Calculated properties

We ran r²SCAN on AuPd₆Sc in P4/mmm and found that its interband imaginary permittivity ε″ at 3 eV is 15 and its interband imaginary permittivity ε″ at 5 eV is 5.8.

We ran r²SCAN on KZn2AsH2 in P21/m and found that its Zn–H nearest-neighbor distance is 1.75 Å, its Zn–As nearest-neighbor distance is 2.52 Å and its K–H nearest-neighbor distance is 2.90 Å.

We ran r2SCAN+rVV10 on CuNaKBr₃ in P2₁/m and found that its formation energy per atom is -1.35 eV per atom.

When Mg2Ga in Pnma is calculated with r²SCAN, the unscreened plasma energy of the conduction electrons is 5.64 eV, the lowest unscreened intraband plasma energy over electric-field directions is 3.76 eV, the lowest plasmon frequency is 12.60 eV, the quasi-static Q_LSPR (−ε_1/ε_2) at 633 nm is 0.54, the solar absorptance α_s (opaque) is 26 % and the fraction of daylight transmitted by a 10-nm-thick film is 9 %.